- amorphous ternary oxide containing gallium and zinc in a mole ratio of 5 to 1, O atom (bonded to 3 Ga at 1.87 to 1.92 Å) (the lower in coupling of 2 such), defect-free, quenched sample 5: r2SCAN with semicore states (remark: such values missed their lab check; a learned potential made the glass) quadrupole coupling C_Q of ¹⁷O 5.28 MHz
- a-InGaZnO (In:Ga:Zn = 3:2:1), O atom (bonded to 3 In; 3.12 Å from the defect) at an O vacancy holding one H (charge +1; as H on metal; the missing O was bonded to 2 In and 2 Ga; nearest metals Ga at 1.8 Å, Ga at 2.1 Å, In at 2.5 Å, In at 2.6 Å and In at 3.6 Å): LAK on r2SCAN geometries (remark: such values missed their lab check; a learned potential made the glass) quadrupole coupling C_Q of ¹⁷O 6.04 MHz
- amorphous Ga2O3, O atom (bonded to 3 Ga; 2.82 Å from the defect) at an O vacancy (charge 0; the missing O was bonded to 3 Ga; nearest metals Ga at 1.4 Å, Ga at 1.8 Å, Ga at 2.2 Å, Ga at 2.8 Å and Ga at 3.0 Å): r2SCAN (remark: such values missed their lab check; a learned potential made the glass) quadrupole coupling C_Q of ¹⁷O 3.85 MHz, field-gradient asymmetry η 0.18
- amorphous ternary oxide containing indium and gallium in a mole ratio of 3 to 1, O atom (bonded to 1 In and 2 Ga; 3.98 Å from the defect) at an O vacancy holding two H (charge 0; as two H on metals; the missing O was bonded to 3 In and 1 Ga; nearest metals In at 2.1 Å, Ga at 2.2 Å, In at 2.3 Å, In at 2.4 Å and In at 3.3 Å): HSE06 on r2SCAN geometries (remark: such values missed their lab check; a learned potential made the glass) quadrupole coupling C_Q of ¹⁷O 4.49 MHz